First-principles data

compound	case	method	remark	polar displacement of the metals along the metal-oxygen chain axis [Å]
two-dimensional NbOBr₂ monolayer with the NbOI₂-type lattice	at +4% strain along the halogen-bridged axis with the other axis held, relaxed from a polar start	DFT-LDA	the same calculation in r2SCAN+rVV10 missed its lab check; it has no polar well	0.001
an NbOI2-type monolayer of NbOCl2	at +2% strain along the metal-oxygen chain axis with the other axis held, relaxed from a polar start	r2SCAN meta-GGA	the same calculation in r2SCAN+rVV10 missed its lab check	0.194
NbOI₂-type phase of monolayer NbOI₂	at +2% strain along the metal-oxygen chain axis with the other axis held, relaxed from a polar start	DFT-LDA	the same calculation in r2SCAN+rVV10 missed its lab check	0.116